Simulation summary

HSE06 gives Ta8MnMo (P-1) a volume of 17.1 Å³ per atom.

HLE16 gives Sr2BaPbTe4 (P2/m) a mean electronic relative permittivity of 6.032 and a long-wavelength refractive index (mean over directions) of 2.456.

MACE-MPA-0 (machine-learned potential) predicts that WSi (P213) (on the lattice of CrSi) has a lowest optical phonon at the zone centre (negative if imaginary) of 108.9 cm⁻¹.

PBEsol gives ZrHgSe2 (R3m) a shear modulus (Hill average) of 8.64 GPa, a Young's modulus (Hill average) of 22.80 GPa, an elastic constant C11 of 75.30 GPa, an elastic constant C12 of 15.64 GPa, an elastic constant C13 of 5.29 GPa and an elastic constant C33 of 21.72 GPa.

PET-OMat-S (machine-learned potential) predicts that TiNb3Cu2Al6 (R3m) has a shear modulus (Hill average) of 100.4 GPa, a Young's modulus (Hill average) of 242.1 GPa, a highest zone-centre vibration of the computed cell of 519.6 cm⁻¹, an energy of mixing from Nb2CuAl3 and Ti2CuAl3 in the R-3m structure of -5.977 meV/atom, a Poisson's ratio (Hill average) of 0.205 and a longitudinal speed of sound in a polycrystal of 6.976 km/s.

MVS gives Na3LuF6 (R3) a calculated smallest direct gap of 6.894 eV.

rev-vdW-DF2 predicts that AuGeTe4 (C2/m) has a volume of 27.9 Å³ per atom.

r²SCAN predicts that Ba2SrO3 (Cmcm) (at 3 GPa) has a static permittivity of 17.3.

MS-B86bl predicts that MgZn2O3 (I4/mmm) (+1.6% biaxial strain in the (001) plane) has an energy relative to the unstrained cell of 3.364 meV/atom and a mean in-plane stress, positive in tension of 3.503 GPa.

LDA gives TiSnSe4 (P2221) (remark: doubtful: it includes the strain energy of another functional's geometry) an energy of formation of -0.49 eV per atom.

PBEsol predicts that InGa4P2Bi3 (I-4m2) has a lowest optical phonon at the zone centre (negative if imaginary) of 11.30 cm⁻¹.

TASK gives MgScNO (P4/mmm) (-1.2% uniaxial strain along [001]) a calculated smallest direct gap of 1.761 eV.

MACE-MPA-0+D3(BJ) (machine-learned potential) predicts that Cu2CdSiTe2S2 (Fmm2) has a volume of 23.0 Å³ per atom.

MACE-MPA-0 (machine-learned potential) predicts that Ga3BN3As (P3m1) (remark: doubtful: the cell is unstable against strain in DFT) has a shear modulus (Hill average) of 25.69 GPa, a Young's modulus (Hill average) of 69.65 GPa, an elastic constant C11 of 186.6 GPa, an elastic constant C12 of 115.8 GPa, an elastic constant C13 of 23.54 GPa and an elastic constant C33 of 101.7 GPa.

PBEsol predicts that Zr2TaNb5Se12 (P1) has a shear modulus (Hill average) of 37.07 GPa, a Young's modulus (Hill average) of 90.62 GPa, a Poisson's ratio (Hill average) of 0.222, a longitudinal speed of sound in a polycrystal of 4.022 km/s and a transverse speed of sound in a polycrystal of 2.403 km/s.

PBEsol predicts that Y3Sc2AlN6 (P3m1) has a bulk modulus of 190 GPa.

PBEsol gives NbVRu (I4mm) an elastic constant C13 of 167.3 GPa, an elastic constant C33 of 383.4 GPa, an elastic constant C44 of 84.98 GPa, a Poisson's ratio (Hill average) of 0.340, a longitudinal speed of sound in a polycrystal of 6.192 km/s and a transverse speed of sound in a polycrystal of 3.046 km/s.

HSE06 gives InSbO3 (R3m) (at 3 GPa) a calculated band gap of 4.60 eV.

r²SCAN+D3(BJ) predicts that AgBrCl (P21/m) (+1% uniaxial strain along [010]) has a density of states within about 0.2 eV of the Fermi level of 0.725 states/eV per atom, an energy relative to the unstrained cell of 0.386 meV/atom and a uniaxial stress, positive in tension of 0.464 GPa.

PET-MAD-S 1.6+D3(BJ) (machine-learned potential) predicts that Zn2GeSeS3 (Cm) has an energy of formation of -0.76 eV per atom.

HSE06 gives Ti3Fe2Zn (P4/mmm) (at 7.5 GPa) a lowest optical phonon at the zone centre (negative if imaginary) of 125.4 cm⁻¹.

PET-OMat-S (machine-learned potential) predicts that RbNaLi2S2 (P4mm) (remark: without LO-TO splitting) has a top optical phonon of 425 cm⁻¹.

PBEsol gives NaAsTe2 (R3m) (remark: doubtful) a mean electronic relative permittivity of 19.91 and a long-wavelength refractive index (mean over directions) of 4.462.

PBEsol gives Pd2P (Fm-3m) a bulk modulus of 183 GPa.